A neutral K vacancy (site 1 of 2) in K2TlSbCl6 [R3] (30-atom cell) was studied in HSE12s, where its computed widest gap near the Fermi level equals 2.435 eV and its computed gap between filled and empty levels equals 0.000 eV. Within HSE06, a Br(Te) center in tetragonal HK2RbTe [P4/mmm] (sublattice concentration 1/8) is found to have a computed widest gap near the Fermi level of 2.434 eV, a computed gap between filled and empty levels of 0.675 eV, a net spin moment of the cell of 1 μB and a largest spin moment on one atom of 0.014 μB.